Simulation summary

Compound & Symmetry & Functional & Remark & Result \\
\hline
Ti2ZnSn & I4/mmm & r²SCAN & - & dNN(Ti–Ti) 2.87 angstrom; distance between the nearest zinc and tin atoms 2.87 angstrom \\
V6FeAl & Pm-3 & r²SCAN & - & real part of the dielectric function at 633 nm -9.3; imaginary relative permittivity (2nk) at 633 nm 31 \\
C10H12INO6S & P1 & r2SCAN+rVV10 & - & V/N 9.9 Å³ per atom \\
Ca2MnIr3Ge4 & P-4m2 & r²SCAN & - & Mn 3d PDOS per atom integrated over occupied states 5.6; normalized first moment of the occupied Mn 3d projected density of states about EF -3.07 eV; Ir 5d PDOS per atom integrated over occupied states 8.2; normalized first moment of the occupied Ir 5d projected density of states about EF -3.03 eV; Ge 4s PDOS per atom integrated over occupied states 1.5; normalized first moment of the occupied Ge 4s projected density of states about EF -9.37 eV \\
FeNi2Pt9 & P4/mmm & r²SCAN & - & ρλ product along the least favorable axis 9.48 ×10⁻¹⁶ Ω m²; current spin polarisation P 30 % \\
TaMoGaC & P-6m2 & r²SCAN & - & principal EFG component Vzz at the Ta site 7.51 ×10²¹ V/m²; asymmetry parameter of the electric field gradient at Ta 0.00; absolute value of the nuclear quadrupole coupling constant of tantalum 576 MHz; frequency of the uppermost Ta NQR line 123 MHz; principal EFG component Vzz at the Mo site 0.35 ×10²¹ V/m²; asymmetry parameter of the electric field gradient at Mo 0.00 \\
TlAgTcBr6 & P312 & r2SCAN+rVV10 & - & electron effective mass 4.60 mₑ \\
Tm4B3C4 & P-1 & r²SCAN & 4f levels left out & calculated electronic band gap 0.00 eV \\
C7H18N2O6 & P21 & r2SCAN+rVV10 & - & stiffness coefficient c11 39.9 GPa; stiffness coefficient c12 17.0 GPa; stiffness coefficient c13 12.6 GPa; stiffness coefficient c22 27.3 GPa; stiffness coefficient c23 18.4 GPa; stiffness coefficient c33 19.7 GPa \\
PrMoO4Cl & P2_1/c & r²SCAN & - & Cl 3p PDOS per atom integrated over occupied states 5.5; Cl 3p-band center vs. VBM (occupied states) -1.28 eV \\
LaCu2GaAl & I-4m2 & r²SCAN & - & CIE L* 79; CIELAB a* 0.00; color parameter b* 3; chroma in the CIE L*a*b* colour space 3 \\
MgZrSn & Pnma & r²SCAN & - & average Bader volume of Mg 6.6 Å3; average Bader volume of Zr 19.9 Å3; average Bader volume of Sn 39.7 Å3 \\
Ca2NiRh3Ga4 & P-4m2 & r²SCAN & - & absolute value of the nuclear quadrupole coupling constant of nickel 5.22 MHz; frequency of the uppermost Ni NQR line 2.61 MHz \\
Pu3IBr7 & Cm & HSE06 & - & calculated band gap in one spin channel 5.41 eV \\
Sc5IrZn4 & P4/mmm & r²SCAN & - & shear elastic modulus 34.3 GPa; Young modulus 91.8 GPa; negative ratio of transverse to axial strain 0.34; crystallographic density Dx 6.24 g/cm3; modulus of hydrostatic compression 95.0 GPa; universal anisotropy index (5G_V/GR + KV/KR − 6) 11 \\
Cu5Au6Al & P2/m & r²SCAN & - & calculated Eg (with SOC) 0.00 eV \\